A defect pair of Li substituting for Zn and Cu substituting for Zn in zincite (zinc oxide) (charge -1, spin 1/2, about Cs symmetry, nucleus: Zn with 4 O at 1.95 to 1.98 Å, 3.25 Å from the atom with the most spin) was studied in DD-PBE0 on HSE06 geometries, where its zinc-67 nuclear quadrupole coupling constant (NQCC) equals -1.58 MHz and its net unpaired spin inside the atomic Voronoi polyhedron equals 0.002 electrons.